Within DFT-HSE06, the H_i defect in 3C-silicon carbide (3C polytype, charge 0, spin 1/2, about Cs symmetry, nucleus: C with 4 Si at 1.89 Å, 6.11 Å from the atom with the most spin, mean of 3 alike) (remark: this charge is never the stable one; the cell is far too small for this state) is found to have a principal ¹³C hyperfine value (smallest in size) of 12.5 MHz, a principal ¹³C hyperfine value (middle in size) of 12.5 MHz, a principal ¹³C hyperfine value (largest in size) of 12.6 MHz and a core-polarization part of the isotropic ¹³C hyperfine coupling of 0.41 MHz.
Within DFT-HSE06, the Cl_C defect in diamond (carbon) (charge +2, spin 1/2, about C3v symmetry, nucleus: C with 4 C at 1.52 to 1.55 Å, 2.28 Å from the atom with the most spin, mean of 3 alike) is found to have a principal ¹³C hyperfine value (smallest in size) of 26.0 MHz, a principal ¹³C hyperfine value (middle in size) of 26.4 MHz, a principal ¹³C hyperfine value (largest in size) of 35.7 MHz and a core-polarization part of the isotropic ¹³C hyperfine coupling of -2.28 MHz.